the elementary step *C6H6 → *cyclo[CCHCHCHCHCH] + *H on the Cu(111) facet was studied in harmonic transition-state theory on RPBE//rev-vdW-DF2, where its base-10 logarithm of the per-site reverse rate constant in s⁻¹ at 300 °C and unit coverages equals 10.6 and its base-10 logarithm of the reactive sticking coefficient at 300 °C equals -17.9. the AlH(CH3)2I* + Cu* -> Al(CH3)2I* + CuH* step on the Al-terminated θ-CuAl2(001) slab was studied in harmonic transition-state theory on optB88-vdW//rev-vdW-DF2 (remark: the same calculation in rev-vdW-DF2 missed its lab check on barriers; only an estimate, as no saddle converged), where its base-10 logarithm of the per-site reverse rate constant in s⁻¹ at 300 °C and unit coverages equals 3.1. the surface reaction BN(ads) → B(ads) + N(ads) on Si-terminated t-WSi2(112), t = tetragonal was studied in harmonic transition-state theory on rev-vdW-DF2 (remark: this method missed its lab check on barriers; an adsorbed atom has sunk below the surface; the surface itself rearranges), where its base-10 logarithm of the per-site reverse rate constant in s⁻¹ at 300 °C and unit coverages equals 1.3. SiH3F* → SiH2F* + H* on Rh(111) was studied in harmonic transition-state theory on RPBE//rev-vdW-DF2 (remark: it probably has a faster way to split; no saddle was found on the path; a reactant or product has no intact minimum; further bonds break past the saddle), where its base-10 logarithm of the per-site reverse rate constant in s⁻¹ at 300 °C and unit coverages equals 5.8.